Simulation summary

| Formula | Space group | System | Functional | Remark | E_surf [J/m²] |
|---|---|---|---|---|---|
| Rb2RhF6 | P-3m1, trigonal | (11-20) facet, 5.9 Å film | HSE06 | doubtful: it includes the strain energy of another functional's geometry | 0.29 |